With HSE, we obtain for CaTa2O6 in #12 a calculated energy gap of 5.83 eV. When CaTa2O6 (phase not stated) is measured, the band gap is 4.0 eV.
With HSE, we obtain for Li9NSe3 in #221 (on the lattice of Li9NS3) a calculated energy gap of 3.18 eV.
With HSE, we obtain for Pb2SnS3 in #71 (+0.5% biaxial strain in the (010) plane) a calculated energy gap of 0.41 eV.
Calculations on WInO4 in #65 (+3% biaxial strain in the (001) plane, other dimensions held) with vdW-DF-cx yield a calculated energy gap of 0.00 eV.
With HSE, we obtain for ordered Ba0.5Sr0.5LaSe3 in #8 a calculated energy gap of 3.15 eV.
Calculations on ordered ScIn0.5Ga0.5O3 in #164 with WC yield a calculated energy gap of 2.12 eV.
Calculations on Zr3Au2In in P4/mmm with OFR2 yield a calculated energy gap of 0.00 eV.
With r²SCAN, we obtain for Ba2La2O2SeS2 in #12 a calculated energy gap of 2.63 eV.